First-principles data

At the r2SCAN molecular dynamics level, the recoil ejection of MgF2 from the surface of initially bare MgO(100), with O replaced by 2 F at 0.7 per nm² (outward-normal kick to the whole MgF$_2$ group incl. shared ligands, 4 Mg-O and 5 F-Mg bonds to the surface, Mg 1.41 Å below the highest atom, 1.41 nm² cell, 0 K, one trajectory, 11.7 eV recoil) shows an instantaneous restoring force experienced by the MgF$_2$ moiety at time 110.67 fs of 0.61 eV/Å.